Calculated properties

At the DFT-PBE level, ordered Hf₀.₅Ti₀.₅B (space group Pmc2₁) shows a DOS within ~0.4 eV of EF of 0.519 states/eV per atom.
According to DFT-PBE, Cu₂InS₂Se₂Tl (space group C2) ((1,1) superlattice) has a mean separation ⟨d⟩ between selenium and its 4 closest neighbors of 2.573 Å and a mean separation ⟨d⟩ between sulfur and its 4 closest neighbors of 2.455 Å.